{"formula": "EtOH adsorbed on bare monoclinic ZrO2(-111)", "case": "coverage 0.75 per nm², intact", "xc": "r2SCAN+rVV10", "shortest bond from adsorbate O to surface Zr [Å]": 2.25, "shortest hydrogen bond (O-H···O, from the adsorbate's H to the acceptor) [Å]": 1.51, "largest change in O-H bond length on adsorption [Å]": 0.077}